First-principles data

Calculations on TlGa2As3 (I-4m2, No. 119) with GGA-PBE yield a ρ_calc of 5.979 g/cm^3, a nearest-neighbor distance averaged over all atoms of 2.545 Å, a lattice constant a of 4.187 Å, a c-axis length of 18.02 Å and an As-site bond length averaged over the 4 nearest neighbours of 2.579 Å.

Calculations on HfC (P6_3mc, No. 186) with HSE06@PBE yield a calculated Eg of 1.52 eV.

Calculations on GaYP2 (P3m1, No. 156) with GGA-PBE yield a lowest optical-branch frequency at the BZ center (negative for an imaginary mode) of 45.14 cm-1.

Calculations on Mn2HgTe3 (Imm2, No. 44) with r2SCAN+rVV10 (remark: not the ground state) yield a highest spin moment of any atom of 4.432 μB.

With GGA-PBE, we obtain for In2Al2P3As (R3m, No. 160) a lattice constant a of 4.092 Å, a c-axis length of 40.07 Å, a ρ_calc of 3.871 g/cm^3, a nearest-neighbor distance averaged over all atoms of 2.440 Å, a minimum first-shell distance around As of 2.494 Å and a longest As–X distance (X = first-shell neighbor) of 2.666 Å.

With PET-OMat-S (machine-learned potential), we obtain for Ti2PtCu (P4/mmm) an isotropic shear modulus μ (Hill approximation) of 31.84 GPa, a Young's modulus (Voigt–Reuss–Hill average) of 89.32 GPa, a second-order elastic constant C11 of 172.8 GPa, a second-order elastic constant C12 of 153.4 GPa, a second-order elastic constant C13 of 143.7 GPa and a second-order elastic constant C33 of 158.3 GPa.

Calculations on Sn2GeSi (Pm, No. 6) (+3.6% [010]/[100] shear strain) with revPBE yield an electronic density of states near the Fermi level (within about 0.4 eV) of 0.095 states/eV per atom.

Calculations on SnGeSiSe6 (P2, No. 3) (+0.8% isotropic strain within the (100) plane) with GGA-PBEsol yield a strain energy Es of 0.451 meV per atom and a direction-averaged in-plane stress σip (positive for tension) of 0.269 GPa.